Simulation summary

Crystal, Case, Functional, Remark, O K-edge absorption onset shift relative to the same atom without the defect [eV], O K-edge absorption centroid shift relative to the same atom without the defect [eV]
a-In-Zn-O (cation ratio In:Zn = 1:5), "O atom (of a hydroxyl; neighbours Zn at 2.02 Å (which has 4 O), Zn at 2.04 Å (4 O), Zn at 2.20 Å (5 O); H at 0.972 Å; 0.97 Å from the defect) at interstitial H (charge +1; as a hydroxyl; nearest metals Zn at 2.4 Å, Zn at 2.4 Å, Zn at 2.6 Å, Zn at 2.7 Å and Zn at 2.7 Å)", r2SCAN with half a core hole, such values missed their lab check; a learned potential made the glass, 2.21, 1.13
a-In-Ga-O (cation ratio In:Ga = 1:2), "O atom (neighbours Ga at 1.83 Å (which has 4 O), Ga at 1.85 Å (4 O), In at 2.09 Å (6 O); 3.5 Å from the defect) at an O vacancy (charge +2; the missing O was bonded to 1 In and 2 Ga; nearest metals In at 2.4 Å, Ga at 2.5 Å, Ga at 2.6 Å, Ga at 2.8 Å and Ga at 3.2 Å)", LAK with a full core hole on r2SCAN geometries, such values missed their lab check; a learned potential made the glass; includes a lasting rearrangement of the glass, -0.52, -0.04
a-InGaZnO (In:Ga:Zn = 3:1:2), "O atom (of a hydroxyl; neighbours In at 2.12 Å (which has 5 O), In at 2.14 Å (5 O); H at 0.981 Å; 0.98 Å from the defect) at interstitial H (charge +1; as a hydroxyl; nearest metals In at 2.6 Å, In at 2.7 Å, In at 2.7 Å, Zn at 2.9 Å and Ga at 3.0 Å)", r2SCAN with half a core hole, such values missed their lab check; a learned potential made the glass; the structure isn't a minimum in HSE06, 2.05, 1.74
a-Ga-Zn-O (cation ratio Ga:Zn = 1:2), "O atom (neighbours Zn at 1.81 Å (which has 3 O), Ga at 1.86 Å (4 O), Zn at 1.99 Å (4 O); 2.44 Å from the defect) at an O vacancy (charge +2; the missing O was bonded to 1 Ga and 3 Zn; nearest metals Ga at 2.1 Å, Zn at 2.4 Å, Zn at 2.4 Å, Zn at 2.6 Å and Zn at 3.3 Å)", LAK with a full core hole on r2SCAN geometries, such values missed their lab check; a learned potential made the glass; includes a lasting rearrangement of the glass, -1.01, -0.12